Calculated properties

At the DFT (PBEsol) level, gold scandium sulfide (AuScS2) (space group R-3m) shows a bulk elastic modulus of 70 GPa.